A (101)-oriented surface of CdAg2SiTe2Se2 (Fmm2, No. 42) (terminated by 2 Te over Se, from the bulk band edges) was studied in r2SCAN+rVV10, where its ionisation energy equals 5.21 eV.

Within r²SCAN, a dilute S solute in rock-salt ZrN (Fm-3m) (remark: it replaces N) is found to have a ΔH_soln (at solute saturation) of 2.27 eV, a misfit volume ΔV of 11.2 Å³ per solute atom and a binding energy Eb of the most strongly bound adjacent solute–vacancy pair of 1.01 eV.

A (110)-oriented surface of VBiSbO6 (C2/c, No. 15) (terminated by VSb over 4 O, from the bulk band edges) was studied in HSE06, where its CBM depth below vacuum equals 4.03 eV.

Within r2SCAN+rVV10, Sb2OSe2 (C2/m) is found to have a computed band gap of 1.08 eV.